Simulation summary

MgF2(110) facet, ligand transfer F* + SiBr4 → Br* + SiFBr3, which hands Br to a top Mg atom (originally bonded to 5 F), 1.58 nm² cell
functional: r²SCAN+rVV10
remark: the ligand ends on another atom
bromine-magnesium distance in the product between the atoms that were meant to bond: 3.90 Å